First-principles data

| Crystal | Symmetry | Theory | Result |
|---|---|---|---|
| Mg₂CrO₂(BO₃) | Pbam | r2SCAN+U | first-neighbor distance r(B–O) 1.37 Å; first-neighbor distance r(Cr–O) 1.96 Å; first-neighbor distance r(Mg–O) 1.96 Å |
| C₁₃H₁₅ClN₂O₄ | P-1 | r2SCAN+rVV10 | first-neighbor distance r(H–N) 1.03 Å; first-neighbor distance r(C–H) 1.08 Å; first-neighbor distance r(C–O) 1.22 Å; NN N–N separation 1.29 Å; first-neighbor distance r(C–N) 1.32 Å; first-neighbor distance r(C–Cl) 1.79 Å |
| Cs2ZnSe2 | Ibam | r2SCAN+rVV10 | first-neighbor distance r(Zn–Se) 2.50 Å; first-neighbor distance r(Cs–Se) 3.58 Å |
| Ca₃MgCu₃ | Cmcm | r²SCAN | NN Cu–Cu separation 2.46 Å; first-neighbor distance r(Mg–Cu) 2.73 Å; first-neighbor distance r(Ca–Cu) 2.99 Å |
| Mg2RhIrO6 | R3 | r²SCAN | first-neighbor distance r(Ir–O) 1.98 Å; first-neighbor distance r(Mg–O) 1.99 Å; first-neighbor distance r(Rh–O) 2.02 Å |
| Zr₃GaAl₃ | C2/m | r²SCAN | first-neighbor distance r(Ga–Al) 2.52 Å; NN Al–Al separation 2.56 Å; first-neighbor distance r(Zr–Al) 2.83 Å |
| NaZnPOS₃ | P1 | r²SCAN | first-neighbor distance r(P–O) 1.54 Å; first-neighbor distance r(Zn–O) 2.01 Å; first-neighbor distance r(P–S) 2.04 Å; first-neighbor distance r(Na–O) 2.30 Å |
| C6H3I3 | P212121 | r2SCAN+rVV10 | first-neighbor distance r(C–H) 1.08 Å; NN C–C separation 1.39 Å; first-neighbor distance r(C–I) 2.10 Å |
| Sc₅Al₂Te₂ | Cmce | r²SCAN | NN Al–Al separation 2.68 Å; first-neighbor distance r(Sc–Al) 2.87 Å; first-neighbor distance r(Sc–Te) 3.00 Å |
| ZrIrPdGa | F-43m | r²SCAN | first-neighbor distance r(Ir–Ga) 2.76 Å; first-neighbor distance r(Zr–Ir) 2.76 Å; first-neighbor distance r(Zr–Pd) 2.76 Å |
| Cu6ZnGa | P-6m2 | r²SCAN | NN Cu–Cu separation 2.55 Å; first-neighbor distance r(Cu–Ga) 2.57 Å; first-neighbor distance r(Cu–Zn) 2.57 Å |
| Tl₂ScInO₆ | R3 | r²SCAN | first-neighbor distance r(Sc–O) 2.08 Å; first-neighbor distance r(In–O) 2.14 Å; first-neighbor distance r(Tl–O) 2.19 Å |
| SrYbZn₂O₂S₂ | P3m1 | r²SCAN | first-neighbor distance r(Zn–O) 1.89 Å; first-neighbor distance r(Yb–O) 2.31 Å; first-neighbor distance r(Sr–O) 2.36 Å; first-neighbor distance r(Zn–S) 2.38 Å |
| Tl2U3O8(TeO3)2 | P-1 | r²SCAN | first-neighbor distance r(U–O) 1.81 Å; first-neighbor distance r(Te–O) 1.87 Å; first-neighbor distance r(Tl–O) 2.86 Å |
| Rb4PbMg3F12 | Im-3m | r²SCAN | first-neighbor distance r(Mg–F) 1.90 Å; first-neighbor distance r(Pb–F) 2.35 Å; first-neighbor distance r(Rb–F) 3.00 Å |
| Y₂Co₂Ga | Cmmm | r²SCAN | NN Co–Co separation 2.22 Å; first-neighbor distance r(Co–Ga) 2.72 Å; first-neighbor distance r(Y–Co) 2.90 Å |
| Cu2MgTe3 | P21/m | r2SCAN+rVV10 | NN Cu–Cu separation 2.57 Å; first-neighbor distance r(Cu–Te) 2.62 Å; first-neighbor distance r(Mg–Te) 2.78 Å |
| scandium disilicide (ScSi₂) | Cmcm | r²SCAN | NN Si–Si separation 2.36 Å; first-neighbor distance r(Sc–Si) 2.73 Å |
| NiCu₂P | R3m | r²SCAN | first-neighbor distance r(Ni–P) 2.20 Å; first-neighbor distance r(Cu–P) 2.38 Å |
| Sr₂Au₄Zn₃Sn | P-4m2 | r²SCAN | first-neighbor distance r(Au–Zn) 2.54 Å; first-neighbor distance r(Au–Sn) 2.74 Å; first-neighbor distance r(Sr–Au) 3.42 Å |
| mercury(I) perrhenate (HgReO₄) | P2₁/c | r2SCAN+rVV10 | first-neighbor distance r(Re–O) 1.72 Å; first-neighbor distance r(Hg–O) 2.23 Å |
| HgRhPuO6 | P-31c | r²SCAN | first-neighbor distance r(Rh–O) 2.01 Å; first-neighbor distance r(Pu–O) 2.03 Å; first-neighbor distance r(Hg–O) 2.34 Å |
| NbFeRuPt | Pmmm | r²SCAN | first-neighbor distance r(Fe–Pt) 2.67 Å; first-neighbor distance r(Nb–Ru) 2.67 Å |
| LaZnAl3 | I-4m2 | r²SCAN | NN Al–Al separation 2.56 Å; first-neighbor distance r(Zn–Al) 2.61 Å; first-neighbor distance r(La–Al) 3.33 Å |
| K₄Mn₃F₁₂ | I4₁/amd | r2SCAN+U | first-neighbor distance r(Mn–F) 1.84 Å; first-neighbor distance r(K–F) 2.82 Å |
| Ba₄Co₂Se₄I₅ | I4/m | r2SCAN+rVV10 | first-neighbor distance r(Co–Se) 2.33 Å; first-neighbor distance r(Ba–Se) 3.25 Å; first-neighbor distance r(Ba–I) 3.53 Å |
| celecoxib form III (C₁₇H₁₄F₃N₃O₂S) | - | r2SCAN+rVV10 | first-neighbor distance r(O–S) 1.44 Å |
| Na₃NiCr₃S₈ | R-3m | r²SCAN | first-neighbor distance r(Ni–S) 2.32 Å; first-neighbor distance r(Cr–S) 2.41 Å; first-neighbor distance r(Na–S) 2.81 Å |
| HfNbRu₂ | P4/mmm | r²SCAN | first-neighbor distance r(Nb–Ru) 2.76 Å; first-neighbor distance r(Hf–Ru) 2.77 Å |
| Rb₂CaThS₄ | P2/m | r2SCAN+rVV10 | first-neighbor distance r(Th–S) 2.76 Å; first-neighbor distance r(Ca–S) 2.87 Å; first-neighbor distance r(Rb–S) 3.28 Å |
| C₁₇H₁₂BrF₅N₂ | P1 | r2SCAN+rVV10 | first-neighbor distance r(C–H) 1.07 Å; first-neighbor distance r(C–F) 1.33 Å; first-neighbor distance r(C–N) 1.33 Å; NN C–C separation 1.36 Å; first-neighbor distance r(H–Br) 2.57 Å |
| Ni₂S | C2/c | r²SCAN | first-neighbor distance r(Ni–S) 2.15 Å |